Calculated properties

According to PBEsol on HSE06 geometries, Mg on Si's site next to interstitial H in alpha-quartz SiO2 (P3221) (charge 0, spin 1/2, about C1 symmetry, nucleus: H with 1 O at 0.97 Å, part of the defect, 2.61 Å from the atom with the most spin) has an isotropic hyperfine constant a of the ¹H nucleus of 0.09 MHz, a ¹H anisotropic hyperfine constant b (A∥ = a + 2b) of 1.86 MHz and a spin-up minus spin-down electron count in the atom's Voronoi cell of -0.001 electrons.
According to PBEsol on HSE06 geometries, a pair made of a silicon atom occupying a hafnium lattice site and an interstitial hydrogen atom (Si_Hf–H_i) in baddeleyite-type hafnium dioxide (charge 0, spin 1/2, about C1 symmetry, nucleus: H with 1 O at 1.00 Å, part of the defect, 1.9 Å from the atom with the most spin) (remark: this charge is never the stable one) has an isotropic hyperfine constant a of the ¹H nucleus of 21.9 MHz, a ¹H anisotropic hyperfine constant b (A∥ = a + 2b) of 33.6 MHz and a spin-up minus spin-down electron count in the atom's Voronoi cell of 0.219 electrons.
At the DD-PBE0 on HSE06 geometries level, a pair made of a carbon atom occupying an aluminum lattice site and an interstitial hydrogen atom (C_Al–H_i) in alpha-aluminium oxide (charge -1, spin 1/2, about C1 symmetry, nucleus: H with 1 C at 1.05 Å, part of the defect, 1.05 Å from the atom with the most spin) (remark: this charge is never the stable one) shows an isotropic hyperfine constant a of the ¹H nucleus of -23.9 MHz, a ¹H anisotropic hyperfine constant b (A∥ = a + 2b) of 20.9 MHz and a spin-up minus spin-down electron count in the atom's Voronoi cell of 0.027 electrons.